First-principles data

formula	symmetry	case	functional	remark	result
WMo3S4Te4	Pmm2	neutral Mo-on-Te antisite (next to 3 Mo), 24-atom cell	DFT (LDA)	-	total spin moment m_s of the cell 2.002 μB; maximum site-projected spin moment 1.338 μB
GaAl2Te3	C2/m	Cd substituting for Al (next to 1 Al and 3 Te), 1 in 12	BLYP+D3(BJ)	doubtful: the moment doesn't fit the electron count, so bands are partly filled on this k-mesh	total spin moment m_s of the cell 0.725 μB; maximum site-projected spin moment 0.173 μB
Al₄CoGe₂Y₂(101) surface	I4/mmm	8.0 Å thick	DFT-r2SCAN	-	electron work function 3.90 eV
AuMoTi₂(110) surface	P4/mmm	9.1 Å thick	HSEsol	-	D(E) averaged from about 0.2 eV below to about 0.2 eV above E_F 0.512 states/eV per atom
Al₂As₃Ga₂P	Cm	B_Ga (site 1 of 3), doped with 25% boron	DFT-r2SCAN	-	computed width of the largest electronic gap close to E_F 1.490 eV; computed energy gap between occupied and unoccupied states 1.490 eV
InGaBP3	Cm	(010) surface, 5.5 Å film	DFT-HSE06	-	surface formation energy 0.78 J m-2
AgCu₉(100) surface	C2/m	12.1 Å thick	PET-MAD-S 1.6 (machine-learned potential)	-	surface formation energy 1.84 J m-2
Ta4Mo3Ir	Pmmm	neutral Ta vacancy (next to 2 Ir and 6 Mo), 32-atom cell, from the pure elements	DFT-r2SCAN	-	E_form 4.56 eV